Simulation summary

gas-phase ion-pair formation e⁻ + Ti(OEt)2 → Ti(OEt)⁺ + OEt⁻ + e⁻ / PBE0-D3(BJ)//ωB97X-D3(BJ) (remark: not checked against measurements) / thermochemical threshold at 0 K 9.30 eV
an isolated pair of neutral Re and Pb atoms, lowest electronic state found, head-on collision, by centre-of-mass energy / scalar-relativistic ωB97M-V (remark: not checked against measurements) / minimum internuclear distance at a collision energy of 300 eV 1.038 Å / minimum internuclear distance at a collision energy of 1000 eV 0.789 Å / minimum internuclear distance at a collision energy of 3000 eV 0.594 Å
N2H4/Rh(111) adsorption system / r2SCAN+rVV10//rev-vdW-DF2 (remark: the same calculation in rev-vdW-DF2 missed its lab check on binding energies; the slab's lower magnetic state isn't used) / ΔG_ads (harmonic approximation, 200 °C, 10 Pa) -0.48 eV / ΔG_ads (harmonic approximation, 300 °C, 10 Pa) -0.23 eV / ΔG_ads (harmonic approximation, 400 °C, 10 Pa) 0.02 eV
O + Co system (two neutral atoms in free space), most stable electronic state found, E = 0 for the dissociated atoms / scalar-relativistic Hartree-Fock (remark: not checked against measurements) / interaction energy at a separation of 0.9 Å 42.39 eV / interaction energy at a separation of 1 Å 25.85 eV / interaction energy at a separation of 1.1 Å 15.49 eV / interaction energy at a separation of 1.2 Å 9.207 eV / interaction energy at a separation of 1.3 Å 4.932 eV / interaction energy at a separation of 1.4 Å 2.521 eV
elementary step SiHCl3* → SiCl3* + H* on the Ru/Si-terminated (110) surface of RuSi in the CsCl structure type / harmonic transition-state theory on r2SCAN+rVV10//rev-vdW-DF2 (remark: the same calculation in rev-vdW-DF2 missed its lab check on barriers; the path may rise further; it probably has a faster way to split; only an estimate, as no saddle converged) / decadic logarithm of the forward rate coefficient in s⁻¹ at 200 °C 11.5 / decadic logarithm of the forward rate coefficient in s⁻¹ at 300 °C 11.6 / decadic logarithm of the forward rate coefficient in s⁻¹ at 400 °C 11.7 / log10 of the reverse reaction rate per site in s⁻¹ at unit coverages and 300 °C 0.4 / base-10 logarithm of the reactive sticking coefficient at 300 °C -0.4
bare Mo(110), reaction SiH3* → SiH2* + H* (further dissociation; following SiH4 → SiH3* + H*; the grafted Si is bonded to three Mo of the surface), 1.12 nm² cell / rev-vdW-DF2//r2SCAN+rVV10 (remark: not checked against measurements) / energy of reaction -0.21 eV / best-site reaction energy to the product, among the sites sampled -0.41 eV
bare monoclinic HfO2(-111), C atom (bonded to 2 H, C and Al, and to Hf of the surface) of intact adsorbed AlEt3, coverage 0.76 per nm² / r2SCAN ΔSCF on r2SCAN+rVV10 geometries (remark: its lab check passed, but had no case like this) / C 1s core-level binding energy (CLBE, from the surface's pre-adsorption vacuum level, aligned to one measured peak) 288.76 eV
amorphous oxide with a metal composition of In:Ga:Zn = 1:1:4, O atom (bonded to 1 In and 3 Zn; 2.76 Å from the defect) at interstitial H (charge -1; as H on metal; nearest metals Zn at 1.6 Å, Zn at 1.8 Å, In at 2.9 Å, Zn at 3.0 Å and In at 3.3 Å) / LAK on r2SCAN geometries (remark: such values missed their lab check; a learned potential made the glass; usually not the lowest form at this charge) / ¹⁷O quadrupolar coupling constant C_Q -2.21 MHz
disordered RuO2/Ru(0001) with 3.8 OH nm⁻², a stand-in for ruthenium's native oxide, reaction MoCl5 → MoCl4* + Cl* at a full inhibitor layer of acetic acid (bound by AcOH + OH* → C2H3O2* + H2O; 3.8 per nm²), less one molecule per cell,, surface cell area 1.57 nm², p = 10 Pa / transition-state theory on rev-vdW-DF2//r2SCAN+rVV10 (remark: not checked against measurements; its electronic state is in doubt; one patch of a glass that a learned potential made; the reference layer relaxed to a lower form; with estimated vibrations) / lg(k/s⁻¹) for the reaction starting from the adsorbed state, 400 °C 10.0
non-crystalline Ta2O5 with 4.7 surface OH groups per square nanometer, HfCl4 adsorbed, surface cell area 1.27 nm², p = 10 Pa / transition-state theory on optB88-vdW//r2SCAN+rVV10 (remark: not checked against measurements; one patch of a glass that a learned potential made; the slab has a lower form) / common logarithm of the fraction of sites occupied by the intact molecule at equilibrium at 250 °C, disregarding reactions 0.0
gas-phase reaction [Zr(SH)4]2 → 2 Zr(SH)4 / ωB97M-V//PBE0-D3(BJ) (remark: not checked against measurements) / Δ_dissH(298 K) 144.2 kJ mol⁻¹ / Gibbs free energy change of the reaction at 298 K and 1 bar 78 kJ mol⁻¹ / Gibbs free energy change of the reaction at 500 K and 1 bar 34 kJ mol⁻¹ / Gibbs free energy change of the reaction at 700 K and 1 bar -9 kJ mol⁻¹
conversion of adsorbed AlH(CH3)2Br and adsorbed TaBr4 into adsorbed Al(CH3)2Br and adsorbed TaHBr4 on Al-terminated Al3Ta(110) / harmonic transition-state theory on r2SCAN+rVV10//rev-vdW-DF2 (remark: the same calculation in rev-vdW-DF2 missed its lab check on barriers; close to its periodic image, so may depend on the cell's size; the barrier may be too low, as DFT didn't follow the whole path; a much lower path may exist) / log10 k_fwd (s⁻¹ per site, unit coverages) at 200 °C -8.4 / log10 k_fwd (s⁻¹ per site, unit coverages) at 300 °C -4.9 / log10 k_fwd (s⁻¹ per site, unit coverages) at 400 °C -2.4 / log10 of the reverse reaction rate per site in s⁻¹ at unit coverages and 300 °C -5.2
decomposition CH2OH* → HCHO* + H* over Ni-terminated δ-Ni2Si(100), indexed with b < a < c / harmonic transition-state theory on RPBE//rev-vdW-DF2 / decadic logarithm of the forward rate coefficient in s⁻¹ at 200 °C 6.9 / decadic logarithm of the forward rate coefficient in s⁻¹ at 300 °C 8.0 / decadic logarithm of the forward rate coefficient in s⁻¹ at 400 °C 8.8 / log10 of the reverse reaction rate per site in s⁻¹ at unit coverages and 300 °C 6.1
bare (100)-oriented silicon surface with asymmetric dimers in a primitive (2×2) pattern, C atom (bonded to 3 H and S) of intact adsorbed MeSH, surface coverage 0.85 nm⁻² / PBEsol ΔSCF on r2SCAN+rVV10 geometries (remark: its lab check passed, but had no case like this; at best metastable, as a reacted form is lower; less sure, as electrons probably drifted into a level that the hole pulls down) / C 1s core-level binding energy (CLBE, from the surface's pre-adsorption vacuum level, aligned to one measured peak) 290.60 eV
amorphous oxide with a metal composition of In:Ga:Zn = 5:1:3, O atom (neighbours Ga at 1.84 Å (which has 4 O), Ga at 1.91 Å (3 O), In at 2.16 Å (6 O); 3.09 Å from the defect) at an O vacancy (charge 0; the missing O was bonded to 2 In, 1 Ga and 1 Zn; nearest metals Ga at 1.7 Å, Zn at 1.7 Å, In at 2.5 Å, In at 3.0 Å and Ga at 3.5 Å), smeared by 1 eV, energy axis anchored to the peak position measured for ZnO / LAK with a full core hole on r2SCAN geometries (remark: not checked against measurements; a learned potential made the glass) / O K-edge σ_abs at peak 1 of 3 0.95 Mb / maximum cross-section σ_max of O K-edge absorption peak 2 of 3 0.89 Mb / peak absorption cross section σ_peak at the oxygen K edge (3rd peak out of 3) 0.34 Mb
gas-phase dissociative ionization e⁻ + AsHEt → AsEt⁺ + H + 2 e⁻ / ωB97M-V//ωB97X-D3(BJ) (remark: not checked against measurements) / thermochemical threshold at 0 K 11.24 eV
layered hexagonal (held flat) AlN, clamped to the wurtzite phase's (0001) plane at -2% biaxial strain / LDA (remark: not checked against measurements) / lattice constant a 3.027 Å / c-axis length 4.448 Å
amorphous InGaZnO4 of low density (5.24 g/cm³), Zn atom (with a share of the trapped electrons; neighbours O at 1.92, 1.93 and 2.37 Å; nearest metal Ga at 2.41 Å; 1.9 Å from the defect) at an O vacancy (charge 0; the missing O was bonded to 2 Ga and 1 Zn; nearest metals Ga at 1.7 Å, Ga at 1.8 Å, Zn at 1.9 Å, Zn at 2.9 Å and Zn at 3.6 Å) / LAK on r2SCAN geometries (remark: such values missed their lab check; a learned potential made the glass) / electric quadrupole interaction constant C_Q(⁶⁷Zn) 33.8 MHz / η (EFG) 0.23
non-crystalline ZrO2 layer over a non-crystalline Al2O3 underlayer, model's 3 O atoms bonded to two Al in the amorphous Al2O3 in a stack / PBEsol on HSE06 geometries (remark: atoms' shifts narrowly missed their lab check; one small model of the interface; includes this model's interface dipole) / mean initial-state O 1s binding energy shift relative to the average in the amorphous ZrO2 interior -0.89 eV / initial-state O 1s XPS shift (minimum, referenced to the average peak position inside the amorphous ZrO2 film) -1.21 eV / maximum initial-state O 1s core-level shift relative to the mean line inside the amorphous ZrO2 -0.63 eV
aqueous equilibrium [HfCl(OH)(H2O)6]²⁺ + Cl⁻ + H⁺ ⇌ [HfCl2(H2O)5]²⁺ + 2 H2O / ωB97M-V/SMD//B3LYP-D4 with 12 explicit outer waters (remark: not checked against measurements, and ωB97M-V/SMD's mean absolute error on binding constants is 1.8 log units) / decimal logarithm of the equilibrium constant K at 25 °C -1.1 / ΔG°_rxn(25 °C) 6.4 kJ mol⁻¹
vapor-phase elimination of atomic Cl from Mo(O)HCl to give Mo(O)H / B2GP-PLYP-D3(BJ)//ωB97X-D3(BJ) (remark: not checked against measurements) / D_0 4.73 eV
Ge(OEt)4 adsorbed on bare Cu(111), coverage 0.67 per nm², intact / rev-vdW-DF2 (remark: the same calculation in r2SCAN+rVV10 missed its lab check; at best metastable, as a reacted form is lower in r2SCAN+rVV10) / adsorbate binding energy E_b (more negative = stronger binding) -1.13 eV
amorphous In-Zn oxide (In:Zn = 1:3), In atom (bonded to 6 O; 3.64 Å from the defect) at an O vacancy (charge 0; the missing O was bonded to 4 Zn; nearest metals Zn at 1.5 Å, Zn at 1.9 Å, Zn at 2.2 Å, Zn at 2.3 Å and Zn at 3.3 Å) / r2SCAN (remark: not checked against measurements; a learned potential made the glass; includes a lasting rearrangement of the glass; with the core hole its sign may differ) / initial-state In 1s binding energy relative to the average for indium in the defect-free film -0.13 eV / In 1s BE shift (initial state only, same atom, defective minus pristine) 0.06 eV
zinc-blende AlP, Ti_{i} center / DD-RSH-CAM (remark: a lower state may be missing; less sure for a partly filled d or f shell; this method missed its lab check) / transition level ε(2+/1+) measured from the VBM 1.13 eV / transition level ε(2+/1+) measured down from the CBM 1.35 eV